Simulation summary

According to rev-vdW-DF2, Ti substituted for one Ta atom 0.6 Å beneath the N-terminated (101̄1) surface of ε-TaN has a height h of Ti above the top atoms of the bare surface of -0.60 Å, a deviation of the titanium atom from the regular lattice position of 0.06 Å, a distance from the titanium atom to its nearest nitrogen neighbor of 1.95 Å, a distance from the titanium atom to its nearest tantalum neighbor of 2.79 Å, a net Bader charge of Ti of 1.54 e and a largest atomic displacement in the host lattice of 0.06 Å.